First-principles data

With r2SCAN, we obtain for zirconium thallium carbide MAX phase a percent a-axis strain at 1% volumetric strain of 0.30 and a per cent change in c-axis length for a unit-cell volume change of 1 per cent of 0.39.

Calculations on CaMnO$_{8}$P$_{2}$ in C2/m with r2SCAN+U yield an enthalpy of formation of -2.59 eV/atom.

With r2SCAN, we obtain for bismuth scandium oxide in C2/c (absolute temperature 300 K) a median phonon MFP for thermal transport of 11 nm, a median heat-carrier speed of 2.1 km s⁻¹ and a κ-weighted median phonon relaxation time of 7.7 ps.

In experiments on RbHSO4 (P21/c), the static permittivity is 8 (298 K, epsilon22 component, at 100 kHz). With r2SCAN, we obtain for rubidium hydrogen sulphate in P2$_{1}$/c a static dielectric constant of 5.5.